Calculated properties

compound & system & method & remark & molecular adsorption energy (negative if bound) [eV] \\
\hline
clean ruthenium (0001) surface & bis(cyclopentadienyl)nickel adsorbed on a full inhibitor layer of (dimethylamino)trimethylsilane (bound by SiMe3(NMe2) → SiC5H14N* + ½ H2; 1.9 per nm²), simulation cell cross-section 1.57 nm² & rev-vdW-DF2//r2SCAN+rVV10 & not checked against measurements & -0.43 \\
a-HfO$_{2}$ with an OH site density of 6.7 sites/nm² & MoO2Cl2 adsorbed on a full inhibitor layer of bis(dimethylamino)dimethylsilane (bound by SiMe2(NMe2)2 + H* → SiC4H12N* + C2H7N; 1.7 per nm²), simulation cell cross-section 1.19 nm² & r2SCAN+rVV10 & not checked against measurements; includes a rearrangement of the surface; one patch of a glass that a learned potential made & -1.68 \\